DFT results

When a regular C-O bond near the interface of SiO2 on 4H-SiC(1-100) (0.4 Å into the amorphous SiO2 from interface 1, total charge 0, reaction: C-O + H2O → C-OH + H-O) is calculated with HISS (remark: one path at one site in one model; may include a change elsewhere in the stack; more than one step, with one saddle converged; not checked against measurements), the apparent activation energy relative to the separated neutral site and gas-phase H2O is 2.82 eV.

We ran RPBE on a regular Si-O bond near the interface of Si4O5N2 on Si(001) (1.4 Å into the amorphous Si4O5N2 from interface 1, total charge 0, reaction: among the atoms of Si-O + H2O, a step that breaks O-H and forms Si-O and O-H) (remark: one path at one site in one model; a more direct path may be much lower; not checked against measurements) and found that its apparent activation energy relative to the separated neutral site and gas-phase H2O is 2.17 eV.